Computed values

compound	symmetry	system	functional	remark	result
(100)-(2×1) Si0.5Ge0.5 with one F on each dimer atom	-	etch step F2(g) → F (on a further Si and a further Ge) + F (on the site's own Ge), with the surface's Si-Ge parted (the first reaction of F2 near the Ge-Ge back bond of (*Ge)GeF3; once the site has reacted with 2 F2), 1.22 nm² surface cell	rev-vdW-DF2//r²SCAN+rVV10	r2SCAN+rVV10 missed its lab check on barriers; a lower path may exist; another bond may react more easily; one random arrangement of the alloy; the saddle may be that of another motion	energy barrier from the adsorbed state 0.03 eV; transition state energy with respect to the separated reactants -0.06 eV; Ea,rev 5.73 eV; Ea,overall (largest rise from any state to a later one) 0.03 eV
α-aluminum(III) oxide	R-3c	Ca_{Al}–V_{O} pair, charge +2, spin 1/2, about C1 symmetry, nucleus: O with 3 Al at 1.84 to 1.91 Å and 1 Ca at 2.33 Å, 2.67 Å from the atom with the most spin	r²SCAN on HSE06 geometries	-	e²qQ/h for ¹⁷O 2.80 MHz; local spin population from Voronoi analysis 0.031 electrons
TaCl(ads) → Ta(ads) + Cl(ads) on TaSi2(10-12) (Si termination) with 5.2 Cl nm⁻² preadsorbed	-	surface cell area 1.53 nm²	harmonic transition-state theory on optB88-vdW//rev-vdW-DF2	the same calculation in rev-vdW-DF2 missed its lab check on clean surfaces' barriers; the layer rearranges into a higher form than its reference, and a lower one may exist; the barrier may be too high, as the path starts above the reactants' lowest state; the saddle has no imaginary mode on a rigid slab; the surface itself rearranges; the barrier may be too low, as DFT didn't follow the whole path	log10 of the rate constant of the forward reaction in s⁻¹ at 200 °C -24.8; log10 of the rate constant of the forward reaction in s⁻¹ at 300 °C -18.4; log10 of the rate constant of the forward reaction in s⁻¹ at 400 °C -13.8
aqueous-phase H2O2 oxidation of the SiH2(SiH3)-SiH3 cluster model of Si at its Si-Si bond	-	stepwise oxidation mechanism, 6 additional explicit waters, etchant concentration 1 mol/L	ωB97M-V/SMD//B3LYP-D4	this method missed its lab check	G_rel of the reactant complex (RC) at 25 °C, with the infinitely separated reactants set to zero 29.2 kJ/mol; Gibbs free energy of the first transition state (Si-O bond formation) relative to the separated reactants at 25 °C 94.1 kJ/mol; Gibbs energy of the uncleaved intermediate referenced to infinitely separated reactants at 25 °C 92.1 kJ/mol; G_rel of TS2 (Si–O formation + Si–Si scission + O–O scission + H transfer, 25 °C, zero at isolated reactants) 123.3 kJ/mol; ΔG of the product complex vs. separated reactants (25 °C) -463.5 kJ/mol
indium zinc oxide (amorphous, 2 In per 1 Zn)	-	O atom (bonded to 3 In and 2 Zn; to 3 In and 1 Zn without the defect; 2.77 Å from the defect) at an O vacancy holding two H (charge +2; as one H on metal and a hydroxyl; the missing O was bonded to 2 In and 2 Zn; nearest metals Zn at 2.2 Å, In at 2.2 Å, Zn at 2.3 Å, In at 2.6 Å and In at 2.9 Å)	r2SCAN	such values missed their lab check; a learned potential made the glass; includes a lasting rearrangement of the glass	nuclear quadrupole coupling constant C_Q of ¹⁷O -1.27 MHz; asymmetry parameter η of the electric field gradient tensor 0.83
amorphous HfO2 with 6.7 F per nm²	-	surface Hf atom (bonded to 5 F and O, and to Cl of the adsorbate; 1.8 Å below the adsorbate-free surface's top heavy atom) beside intact adsorbed ZrCl4, coverage 0.84 per nm²	HSE06 ΔSCF on r²SCAN+rVV10 geometries	its lab check passed, but had no case like this; one small patch, and a learned potential made the glass; the surface is metastable, as it has a lower form; its calibration, in a metal, may not carry over; a bond of the surface opens; less sure for a transition metal in a compound	Hf 4f7/2 binding energy (referenced to the vacuum level of the adsorbate-free surface, calibrated to one measured line) 23.17 eV
N on C's site near the interface of SiO2 on the polar faces of 4H-SiC	-	3.9 Å into the 4H-SiC from interface 1, the Si face, (0001), of 4H-SiC against SiO2, at a site bonded to 4 Si	HISS	one site in one model; a charge may be bound only by the small cell; the same calculation in HSE06 missed its lab check	Hubbard U of the defect level, U_eff, with q = 0 as the middle charge state -0.24 eV
AlH(CH3)2* → Al(CH3)2* + H* on Rh-precovered Al/Rh-terminated RhAl(110) (15.8 Rh/nm²)	-	surface cell area 1.01 nm²	rev-vdW-DF2	this method missed its lab check on clean surfaces' barriers; the clean surface was searched harder than the layer; the clean surface's value is doubtful; the top lies below the separated reactants or products	ΔΔE_TS (covered − clean, each vs. gas phase) -0.79 eV